Computed values

## Cd1 Cl6 Rb1 Y1 (P312)
LAK results
remark: doubtful
direction-averaged hole mass mh (harmonic mean): 6.598 m_0

## B2 Ca1 O6 Si1 (R-3)
GGA-PBEsol results
remark: doubtful
direction-averaged hole mass mh (harmonic mean): 2.850 m_0

## Au2Hg2Sc2TeS5 (P1)
BEEF-vdW results
direction-averaged hole mass mh (harmonic mean): 1.459 m_0

## Cd2 Mg1 S2 Te1 (P3m1)
GLLB-SC results
direction-averaged hole mass mh (harmonic mean): 0.326 m_0

## Cl2 F2 In1 Rb1 (P4/mmm)
GGA-PBEsol results
direction-averaged hole mass mh (harmonic mean): 0.815 m_0
Hill shear modulus: 18.49 GPa
Hill Young's modulus EH: 48.25 GPa
elastic tensor component C11: 111.1 GPa
elastic tensor component C12: 10.37 GPa

## Na3AlAsP (C2/m)
r²SCAN results
remark: doubtful
direction-averaged hole mass mh (harmonic mean): 1.561 m_0

## InGaAl3N5 (R3m)
GGA-PBEsol results
direction-averaged hole mass mh (harmonic mean): 0.680 m_0
Hill shear modulus: 94.51 GPa
Hill Young's modulus EH: 241.6 GPa
elastic tensor component C11: 334.4 GPa
elastic tensor component C12: 111.1 GPa

## Ca2 N4 Sn1 Zr1 (P2/m)
TASK results
direction-averaged hole mass mh (harmonic mean): 0.470 m_0